1. Ti(OiPr)4 adsorbed on bare TiN(111), ending in Ti, undissociated, 0.68 molecules/nm²: vdW-DF2 (remark: may include a change of the slab's magnetic state; at best metastable, as a reacted form is lower in r2SCAN+rVV10) shortest bond from adsorbed Ti to substrate Ti 2.70 Å
2. TiCpCl3 adsorbed on Si/Ti-terminated Ti5Si3(0001): rev-vdW-DF2 (remark: the program warned about an electronic state) d_min(Ti_ads-Ti_surf) 3.38 Å, minimum adsorbate–surface Cl–Ti distance 2.38 Å, r_max(Ti–C), adsorbate-internal bonds 2.41 Å, longest C–C bond in the adsorbed species 1.43 Å, r_max(Ti–Cl), adsorbate-internal bonds 2.37 Å